Simulation summary

With DFT (PBEsol), we obtain for La substitution for Hf at the (101) twin boundary in m-HfO$_{2}$ (charge -1, one solute atom per 0.82 nm²) (remark: not checked against measurements; no finite-size charge correction) a lowest segregation energy, referenced to a substitutional site in bulk HfO$_{2}$ (negative values favour segregation) of -0.78 eV.